First-principles data

crystal & space group & system & method & remark & result & experiment \\
\hline
AgCuF$_6$ (silver copper fluoride) & R-3 & (11-20) facet, film thickness 5.2 Å & r2SCAN meta-GGA & - & net spin moment 0.00 μ_B/atom & - \\
cubic ZnS & - & - & r2SCAN meta-GGA & - & lattice parameter along the a axis 5.384 Å & a = 5.41 Å (cubic, 300 K) \\
Pt3S4Te2 & C2/m & neutral Te vacancy, 27-atom cell, from the pure elements & optB88-vdW & - & defect formation energy 1.85 eV & - \\
La$_2$SeF$_2$Cl$_2$ & R-3m & isolated sheet, 2-layer & MS-PBEl & - & E$_{vac}$ − E$_{CBM}$ 3.71 eV & - \\
LaRu intermetallic & P6$_3$/mmc & (11-20) facet, film thickness 7.3 Å & HSE06 hybrid DFT & - & DOS within ~0.2 eV of E$_F$ 0.522 states/eV per atom & - \\
ordered W$_{0.5}$Mo$_{0.5}$SSe & C2/m & isolated sheet, 1L & r2SCAN+D3(BJ) & - & formation enthalpy -0.76 eV atom⁻¹ & - \\
Au$_8$Sn intermetallic & I4/mmm & (001) facet, film thickness 4.1 Å & PET-OMat-S (machine-learned potential) & - & E$_{surf}$ 0.74 J/m^2 & - \\
NbFe8Al3 & P3m1 & neutral Fe vacancy (site 4 of 4), 36-atom cell & r2SCAN meta-GGA & - & average nearest-neighbor outward relaxation at the defect site -0.036 Å; maximum displacement of a host atom from its unrelaxed position 0.342 Å & - \\
Fe$_8$Zn intermetallic & I4/mmm & neutral B interstitial, 27-atom supercell, Zn-rich conditions & DFT (PBEsol) & - & defect formation energy 0.70 eV & - \\
SrPt$_2$In$_2$ intermetallic & C2/m & (110) facet, film thickness 12.1 Å & r2SCAN meta-GGA & - & electron work function 4.16 eV & - \\
TeSeO4 & Pmc21 & - & rev-vdW-DF2 & - & absorption edge at α = 10 μm⁻¹ 3.560 eV; 589 nm reflectivity 18.54 %; index of refraction n for 589 nm light 2.512; k (589 nm) 0.000; index of refraction n for 193 nm light 1.796; k (193 nm) 1.629 & - \\
AlB2-type ScB$_2$ & P6/mmm & substitutional Sb impurity at the Sc site, 1/8 substitution & r2SCAN meta-GGA & - & substitutional energy 5.68 eV & - \\
ThNI & - & substitutional Br impurity at the I site in a sheet, 12.5% Br-doped & HSE06 hybrid DFT & - & calculated maximum bandgap in the neighbourhood of the Fermi energy 3.947 eV; calculated energy gap between occupied and unoccupied states 3.947 eV & - \\
TiCu$_2$ intermetallic & Cmcm & (010) facet, film thickness 6.8 Å & HSE06 hybrid DFT & - & electron work function 4.45 eV & - \\
Pd3Cu2 & P4/mmm & (110) surface, 7.7 Å film & DFT (PBEsol) & - & electron work function 5.13 eV & - \\
MgGa2SiN4 & I-42m & (100) surface, 11.4 Å film & PBEsol+D3(BJ) & doubtful: it includes the strain energy of another functional's geometry & E$_{surf}$ 3.83 J/m^2 & - \\
LaPt$_4$Zn intermetallic & Cmmm & substitutional Al impurity at the Zn site, 1/6 substitution & HSE06 hybrid DFT & doubtful: it includes the strain energy of another functional's geometry & substitutional energy -1.34 eV & - \\
SnZnSSe & R3m & isolated sheet, 1L & rSCAN & - & hole conductivity effective mass (directional harmonic mean) 2.055 m_e & - \\
Sc$_3$HfC$_2$Sb$_2$ & P3m1 & - & r2SCAN meta-GGA & - & formation enthalpy -0.90 eV atom⁻¹ & - \\
Hf$_3$SiN & Cmcm & - & DFT (PBEsol) & without LO-TO splitting & highest Γ-point phonon frequency 594 cm-1 & - \\
Mg$_3$Zn$_3$S$_2$Te$_4$ & P1 & substitutional Bi impurity at the Mg site (next to 2 S and 2 Te), 1/9 substitution & PET-OMat-S (machine-learned potential) & - & substitutional energy 2.82 eV & - \\
SiS$_2$ & P2$_1$/c & - & r2SCAN+D3(BJ) & - & formation enthalpy -0.83 eV atom⁻¹ & SiS2 (Ibam): formation enthalpy = -250.6 kJ/mol (298 K) \\
ZnGa$_2$S$_2$Te$_2$ & P1 & neutral Ga antisite on the Zn site, 35-atom host supercell, chemical potentials taken from the elemental phases & PET-OMAD-S+D3(BJ) (machine-learned potential) & - & defect formation energy 0.56 eV & - \\
Al$_2$BAs$_3$ & I-4m2 & substitutional Si impurity at the B site, 1/5 substitution & r2SCAN meta-GGA & doubtful & cell spin magnetic moment 0.259 Bohr magnetons; maximum atom-resolved spin moment 0.031 Bohr magnetons & - \\
Cr$_4$Fe intermetallic & C2/m & - & r2SCAN meta-GGA & doubtful & wavenumber of the lowest-lying optical phonon at the Brillouin zone centre (negative if imaginary) 175.2 cm-1 & - \\
CoPdNi2 & P3m1 & (11-20) surface, 3.9 Å film & DFT (PBEsol) & - & net spin moment 0.94 μ_B/atom & - \\
lautite (CuAsS) & - & substitutional Fe impurity at the Cu site, 1/8 substitution & DFT (PBEsol) & - & DOS within ~0.4 eV of E$_F$ 0.188 states/eV per atom; spin polarization near E$_F$ -27.83 %; cell spin magnetic moment 2.79 Bohr magnetons; maximum atom-resolved spin moment 2.254 Bohr magnetons & - \\
HfTiNbSi$_6$ (hafnium titanium niobium silicide) & Imm2 & - & r2SCAN meta-GGA & - & DOS within ~0.2 eV of E$_F$ 0.494 states/eV per atom & - \\
Sc5Hf3N8 & R-3m & C substituting for N (next to 2 Hf and 4 Sc), 1 in 16 & r2SCAN meta-GGA & - & substitutional energy 2.17 eV & - \\
WCo$_2$Al intermetallic & P4/mmm & substitutional Ti impurity at the W site, 1/8 substitution & r2SCAN meta-GGA & - & lattice parameter along the a axis 2.708 Å; lattice parameter c 6.549 Å; ⟨d$_{NN}$⟩ (dopant site, 12-fold coordination) 2.654 Å; change in cell volume per atom 0.060 % & - \\
Zr$_5$S$_2$ (zirconium sulfide) & C2/c & (001) facet, film thickness 12.7 Å & DFT-LDA & - & calculated electronic band gap 0.00 eV & - \\
Ti$_2$Pd$_2$Sn intermetallic & R-3m & (0001) facet, film thickness 4.7 Å & WC & - & net spin moment 0.29 μ_B/atom & - \\